Calculated properties

We ran HSE06 on r2SCAN geometries on an O atom (bonded to 3 Ga; to 1 In and 3 Ga without the defect; 3.61 Å from the defect) at interstitial H (charge -1; as a hydroxyl; nearest metals Ga at 2.5 Å, Ga at 2.6 Å, Zn at 2.6 Å, In at 2.7 Å and Ga at 2.8 Å) in a-InGaZnO4 (cooling rate 270 K/ps) (remark: such values missed their lab check; a learned potential made the glass; it may ionize in a larger cell; metals trap two of the electrons, and in HSE06 such forms are almost never as stable as charge +1; includes a lasting rearrangement of the glass) and found that its C_Q(¹⁷O) is 3.36 MHz. We ran HSE06 on r2SCAN geometries on an O atom (bonded to 1 In and 2 Ga at 1.88 to 2.05 Å) in amorphous mixed oxide of indium, gallium and zinc in the atomic proportions 2:3:1 (defect-free, melt-quenched sample 2) (remark: such values missed their lab check; a learned potential made the glass) and found that its C_Q(¹⁷O) is 6.74 MHz. We ran HSE06 on r2SCAN geometries on an O atom (bonded to 2 In, 1 Ga and 1 Zn; 3.50 Å from the defect) at an O vacancy (charge +2; the missing O was bonded to 2 In, 1 Ga and 1 Zn; nearest metals Zn at 1.8 Å, Ga at 2.5 Å, In at 2.6 Å, In at 2.7 Å and Zn at 3.5 Å) in amorphous mixed oxide of indium, gallium and zinc in the atomic proportions 4:2:3 (remark: such values missed their lab check; a learned potential made the glass; the structure isn't a minimum in HSE06) and found that its C_Q(¹⁷O) is 3.14 MHz. We ran r2SCAN on an O atom (bonded to 3 In and 1 Ga at 2.00 to 2.21 Å) in amorphous mixed oxide of indium, gallium and zinc in the atomic proportions 4:1:1 (defect-free, melt-quenched sample 3) (remark: such values missed their lab check; a learned potential made the glass) and found that its C_Q(¹⁷O) is 2.59 MHz and its EFG tensor asymmetry is 0.43. We ran LAK on r2SCAN geometries on an O atom (neighbours Ga at 1.90 Å (which has 3 O), Ga at 1.90 Å (5 O), Ga at 1.91 Å (4 O); H at 2.21 Å; 1.67 Å from the defect) at an O vacancy holding one H (charge -1; as H on metal; the missing O was bonded to 3 Ga; nearest metals Ga at 1.8 Å, Ga at 1.9 Å, Ga at 2.3 Å, Zn at 3.1 Å and Zn at 3.2 Å) in amorphous ternary oxide containing gallium and zinc in a mole ratio of 1 to 1 (remark: such values missed their lab check; a learned potential made the glass; metals trap two of the electrons, and in HSE06 such forms are almost never as stable as charge +1) and found that its C_Q(¹⁷O) is 4.24 MHz and its EFG tensor asymmetry is 0.83. When an O atom (bonded to 3 In and 1 Ga; 3.17 Å from the defect) at interstitial H (charge -1; as H on metal; nearest metals Zn at 1.7 Å, In at 2.0 Å, In at 2.6 Å, Zn at 3.0 Å and Ga at 3.1 Å) in amorphous In-Ga-Zn oxide (In:Ga:Zn = 1:2:1) is calculated with HSE06 on r2SCAN geometries (remark: such values missed their lab check; a learned potential made the glass; usually not the lowest form at this charge), the C_Q(¹⁷O) is 2.06 MHz. When an O atom (bonded to 2 In and 1 Ga; 2.82 Å from the defect) at an O vacancy holding one H (charge +1; as H on metal; the missing O was bonded to 1 In and 2 Ga; nearest metals Ga at 1.7 Å, Ga at 1.9 Å, In at 2.2 Å, Ga at 3.4 Å and In at 3.4 Å) in amorphous mixed oxide of indium, gallium and zinc in the atomic proportions 1:4:1 is calculated with HSE06 on r2SCAN geometries (remark: such values missed their lab check; a learned potential made the glass), the C_Q(¹⁷O) is 5.21 MHz. We ran LAK on r2SCAN geometries on an O atom (bonded to 3 In and 1 Zn; 3.68 Å from the defect) (the lower in coupling of 2 such) at interstitial H (charge -1; as a hydroxyl; nearest metals Zn at 2.3 Å, In at 2.4 Å, In at 2.7 Å, In at 2.8 Å and In at 3.0 Å) in amorphous mixed oxide of indium, gallium and zinc in the atomic proportions 3:1:2 (remark: such values missed their lab check; a learned potential made the glass; metals trap two of the electrons, and in HSE06 such forms are almost never as stable as charge +1; includes a lasting rearrangement of the glass) and found that its C_Q(¹⁷O) is -2.56 MHz. When an O atom (bonded to 1 In and 3 Zn; 3.73 Å from the defect) at interstitial H (charge +1; as a hydroxyl; nearest metals Zn at 2.3 Å, Zn at 2.4 Å, Zn at 2.4 Å, Zn at 2.5 Å and Zn at 2.9 Å) in amorphous ternary oxide containing indium and zinc in a mole ratio of 1 to 5 is calculated with r2SCAN (remark: such values missed their lab check; a learned potential made the glass; includes a lasting rearrangement of the glass), the C_Q(¹⁷O) is -2.18 MHz and the EFG tensor asymmetry is 0.34. When an O atom (bonded to 2 In, 1 Ga and 1 Zn; 3.78 Å from the defect) at interstitial H (charge -1; as a hydroxyl; nearest metals Zn at 2.4 Å, Zn at 2.5 Å, In at 2.6 Å, In at 2.6 Å and In at 3.1 Å) in amorphous mixed oxide of indium, gallium and zinc in the atomic proportions 5:1:6 is calculated with LAK on r2SCAN geometries (remark: such values missed their lab check; a learned potential made the glass; it may ionize in a larger cell; metals trap two of the electrons, and in HSE06 such forms are almost never as stable as charge +1; includes a lasting rearrangement of the glass), the C_Q(¹⁷O) is 3.58 MHz. When an O atom (bonded to 1 In and 3 Zn at 1.95 to 2.22 Å) in amorphous ternary oxide containing indium and zinc in a mole ratio of 1 to 2 (defect-free, melt-quenched sample 1) is calculated with HSE06 on r2SCAN geometries (remark: such values missed their lab check; a learned potential made the glass), the C_Q(¹⁷O) is 2.20 MHz. We ran r2SCAN on an O atom (bonded to 2 In and 2 Zn; 2.77 Å from the defect) at an O vacancy (charge +2; the missing O was bonded to 3 In and 1 Ga; nearest metals In at 2.3 Å, In at 2.3 Å, Ga at 2.5 Å, In at 2.6 Å and In at 3.4 Å) in amorphous mixed oxide of indium, gallium and zinc in the atomic proportions 5:1:3 (remark: such values missed their lab check; a learned potential made the glass; the sign means little, as η is near 1) and found that its C_Q(¹⁷O) is 2.41 MHz and its EFG tensor asymmetry is 0.90.